First-principles data

Si segregated to the coincidence interface between Ir(111) and TiN(001), one solute atom per 1.02 nm², matched at 16:11 surface cells, rotated by 4.3°, TiN strained by 3.6% and 0.3%; RPBE (remark: not checked against measurements; an idealized interface, with no sites tried inside the TiN); min E_seg vs. substitutional solute in bulk Ir (E_seg < 0: segregation favored) -0.57 eV